Computed values

| Formula | Symmetry | System | Method | r²SCAN adsorption energy of F [eV] |
|---|---|---|---|---|
| VFeAs2 | Pbcn | (001)-oriented surface, slab: large | DFT (r2SCAN) | -0.651 |
| Hf3CN2 | P-3m1 | (01-12)-oriented surface, slab: large | DFT (r2SCAN) | -2.73 |
| Ta4N5 | I4/m | (100)-oriented surface, slab: large | DFT (r2SCAN) | -2.958 |
| Ti3NbAl2 | P-3m1 | (11-20)-oriented surface | DFT (r2SCAN) | -2.682 |
| Ta4BeAl | P4/mcc | (100) surface | DFT (r2SCAN) | -2.226 |
| MgAl2Ge2 | P-3m1 | (0001)-oriented surface | DFT (r2SCAN) | -2.467 |
| TiNbGa | P63/mmc | (11-20)-oriented surface | DFT (r2SCAN) | -2.546 |
| eta-Ti4Cu2O | - | (110)-oriented surface, slab: large | DFT (r2SCAN) | -2.97 |
| Ce2Ni12P7 | P-6 | (10-10)-oriented surface | DFT (r2SCAN) | -2.464 |
| ZrNbCo4 | F-43m | (111) surface | DFT (r2SCAN) | -2.408 |
| Nb3Ga2 | P4/mbm | (211)-oriented surface | DFT (r2SCAN) | -2.228 |
| Cr3Si-type Ti3Pt | - | (100)-oriented surface | DFT (r2SCAN) | -2.503 |
| L12 NbRu3 | - | (111)-oriented surface | DFT (r2SCAN) | -1.162 |
| Ti4WIr3 | P4/mmm | (110)-oriented surface, slab: large | DFT (r2SCAN) | -2.461 |
| WSi | P4/nmm | (001) surface | DFT (r2SCAN) | -1.81 |
| sigma-phase Ta11Pt4 | - | (110)-oriented surface, slab: large | DFT (r2SCAN) | -2.574 |
| ZrAgZn | P63/mmc | - | DFT (r2SCAN) | -2.145 |
| Zr5C4O | R-3m | (10-110) surface, slab: large | DFT (r2SCAN) | -2.78 |
| Zr2CoCuGe2 | P21/m | (10-1)-oriented surface, slab: large | DFT (r2SCAN) | -2.576 |
| L10 manganese aluminum | - | (101)-oriented surface | DFT (r2SCAN) | -1.384 |
| Hf2AlGe3 | Amm2 | (001) surface | DFT (r2SCAN) | -1.335 |
| Ti4GeSi7 | P-1 | (010) surface | DFT (r2SCAN) | -1.499 |
| WGeAs | C2/m | (10-1)-oriented surface, slab: large | DFT (r2SCAN) | -0.53 |
| HfTi2N3 | Immm | (103)-oriented surface | DFT (r2SCAN) | -2.61 |
| HoCu11Si | C2/m | - | DFT (r2SCAN) | -2.076 |
| FeCo4Ni8 | C2/m | (311)-oriented surface | DFT (r2SCAN) | -0.902 |
| Zr3NiN | Cmcm | (130) surface | DFT (r2SCAN) | -2.831 |
| dihafnium nitride | P42/mnm | (111)-oriented surface | DFT (r2SCAN) | -2.929 |
| Mg2AuAl | Cmcm | (001)-oriented surface | DFT (r2SCAN) | -2.012 |
| Zr3NbC4 | R-3m | (01-18) surface | DFT (r2SCAN) | -1.147 |
| Ta3V3C | Fd-3m | (111) surface | DFT (r2SCAN) | -3.046 |
| Dy2Ni2Hg | Cmmm | (010) surface | DFT (r2SCAN) | -2.695 |